Simulation summary

crystal; case; functional; remark; Arrhenius activation energy for reaction from the adsorbed state (250 °C) [eV]; decadic logarithm of the rate coefficient in s⁻¹ for reaction out of the adsorbed state at 250 °C; log10 of the reverse rate constant in s⁻¹ at 250 °C; log10 of the reactive sticking coefficient at 250 °C
bare Ru(0001); "reaction iPrOH → OiPr* + H* (by O-H scission; iPrOH = isopropanol), 1.01 nm² cell, gas at 10 Pa"; transition-state theory on rev-vdW-DF2//r²SCAN+rVV10; "this method missed its lab check on sticking probabilities; with estimated vibrations"; 0.47; 8.2; 0.6; -0.7